{"formula": "conversion of Si(OH)(NH2)3 and H2O2 to NH3 and Si(OH)(NH2)2(OOH) in an aqueous medium", "case": "undissociated molecules at 1 mol/L in pure water, no explicit solvent", "xc": "PBE0-D3(BJ)/SMD//B3LYP-D4", "remark": "checked against only a few measurements", "G(products) − G(reactants) at 25 °C [kJ mol⁻¹]": -29.0}
{"formula": "the aqueous reaction H2O + H12OSi6 (SMILES O[SiH]1[SiH2][SiH2][SiH2][SiH2][SiH2]1) → SiH(OH)2(SiH2SiH2SiH2SiH2SiH3)", "case": "undissociated molecules at 1 mol/L in pure water, no explicit solvent", "xc": "r2SCAN-D4/SMD//B3LYP-D4", "remark": "checked against only a few measurements", "G(products) − G(reactants) at 25 °C [kJ mol⁻¹]": -73.3}
{"formula": "conversion of H2O and SiH2(OH)(SiH3) to SiH(OH)2(SiH3) and H2 in an aqueous medium", "case": "undissociated molecules at 1 mol/L in pure water, no explicit solvent", "xc": "PBE0-D3(BJ)/SMD//B3LYP-D4", "remark": "checked against only a few measurements", "G(products) − G(reactants) at 25 °C [kJ mol⁻¹]": -70.6}
{"formula": "aqueous-phase reaction between HCl and Si(OH)3(OIn(OH)2(H2O)) producing Si(OH)4 and InCl(OH)2(H2O)", "case": "undissociated molecules at 1 mol/L in pure water, no explicit solvent", "xc": "DLPNO-CCSD(T)/CBS//B3LYP-D4 plus ωB97M-V/SMD solvation", "remark": "checked against only a few measurements", "G(products) − G(reactants) at 25 °C [kJ mol⁻¹]": -75.3}
{"formula": "reaction H3PO4 + SiH(OH)(GeH3)2 → H2O + P(O)(OH)2(OSiH(GeH3)2) in water", "case": "undissociated molecules at 1 mol/L in pure water, no explicit solvent", "xc": "r2SCAN-D4/SMD//B3LYP-D4", "remark": "checked against only a few measurements", "G(products) − G(reactants) at 25 °C [kJ mol⁻¹]": 7.5}
{"formula": "conversion of SiF(OH)2(CH3) and S(O)2(OH)(OOH) to SiF(OH)2(OCH3) and H2SO4 in an aqueous medium", "case": "undissociated molecules at 1 mol/L in pure water, no explicit solvent", "xc": "LC-ωPBE-D3(BJ)/SMD//B3LYP-D4", "remark": "checked against only a few measurements", "G(products) − G(reactants) at 25 °C [kJ mol⁻¹]": -345.0}
{"formula": "conversion of NH2OH and SiH(SiH3)(OSiH3)2 to Si(ONH2)(SiH3)(OSiH3)2 and H2 in an aqueous medium", "case": "undissociated molecules at 1 mol/L in pure water, no explicit solvent", "xc": "LC-ωPBE-D3(BJ)/SMD//B3LYP-D4", "remark": "checked against only a few measurements", "G(products) − G(reactants) at 25 °C [kJ mol⁻¹]": -75.9}
{"formula": "conversion of Br2 and Se(GeH3)(GeH2OH) to SeBr(GeH3) and GeH2Br(OH) in an aqueous medium", "case": "undissociated molecules at 1 mol/L in pure water, no explicit solvent", "xc": "LC-ωPBE-D3(BJ)/SMD//B3LYP-D4", "remark": "checked against only a few measurements", "G(products) − G(reactants) at 25 °C [kJ mol⁻¹]": -98.5}
{"formula": "conversion of HF and Zr(OH)3(OSiF3) to SiF4 and Zr(OH)4 in an aqueous medium", "case": "undissociated molecules at 1 mol/L in pure water, no explicit solvent", "xc": "LC-ωPBE-D3(BJ)/SMD//B3LYP-D4", "remark": "checked against only a few measurements; the continuum hydrates HF too weakly", "G(products) − G(reactants) at 25 °C [kJ mol⁻¹]": 18.6}
{"formula": "the aqueous reaction HF + SiH2(OH)(GeH3) → SiHF(OH)(GeH3) + H2", "case": "undissociated molecules at 1 mol/L in pure water, no explicit solvent", "xc": "PBE0-D3(BJ)/SMD//B3LYP-D4", "remark": "checked against only a few measurements; the continuum hydrates HF too weakly", "G(products) − G(reactants) at 25 °C [kJ mol⁻¹]": -104.3}
{"formula": "conversion of SiHF(SiH3)2 and NH2OH to SiF(ONH2)(SiH3)2 and H2 in an aqueous medium", "case": "undissociated molecules at 1 mol/L in pure water, no explicit solvent", "xc": "DLPNO-CCSD(T)/CBS//B3LYP-D4 plus ωB97M-V/SMD solvation", "remark": "checked against only a few measurements", "G(products) − G(reactants) at 25 °C [kJ mol⁻¹]": -65.5}
{"formula": "conversion of H2O2 and Hf(OH)3(OHfF3) to HfF3(OOH) and Hf(OH)4 in an aqueous medium", "case": "undissociated molecules at 1 mol/L in pure water, no explicit solvent", "xc": "ωB97M-V/SMD//B3LYP-D4", "remark": "checked against only a few measurements", "G(products) − G(reactants) at 25 °C [kJ mol⁻¹]": 11.2, "electronic energy of reaction [kJ mol⁻¹]": 19.5}
{"formula": "aqueous-phase reaction between HF and Sn(OH)3(OSnF2(OH)) producing SnF3(OH) and Sn(OH)4", "case": "undissociated molecules at 1 mol/L in pure water, no explicit solvent", "xc": "LC-ωPBE-D3(BJ)/SMD//B3LYP-D4", "remark": "checked against only a few measurements; the continuum hydrates HF too weakly", "G(products) − G(reactants) at 25 °C [kJ mol⁻¹]": -25.0}
{"formula": "conversion of HF and SiF2(OH)(GeH3) to SiF3(OH) and GeH4 in an aqueous medium", "case": "undissociated molecules at 1 mol/L in pure water, no explicit solvent", "xc": "LC-ωPBE-D3(BJ)/SMD//B3LYP-D4", "remark": "checked against only a few measurements; the continuum hydrates HF too weakly", "G(products) − G(reactants) at 25 °C [kJ mol⁻¹]": -117.6}
{"formula": "conversion of H3PO4 and Ge(OH)(OGeOH) to P(O)(OH)2(OGeOH) and Ge(OH)2 in an aqueous medium", "case": "undissociated molecules at 1 mol/L in pure water, no explicit solvent", "xc": "ωB97M-V/C-PCM//B3LYP-D4", "remark": "checked against only a few measurements", "G(products) − G(reactants) at 25 °C [kJ mol⁻¹]": -5.0}
{"formula": "the aqueous reaction H2O2 + Zr(OH)(OSiH3)3 → Zr(OH)(OOH)(OSiH3)2 + SiH3(OH)", "case": "undissociated molecules at 1 mol/L in pure water, no explicit solvent", "xc": "LC-ωPBE-D3(BJ)/SMD//B3LYP-D4", "remark": "checked against only a few measurements", "G(products) − G(reactants) at 25 °C [kJ mol⁻¹]": 18.9}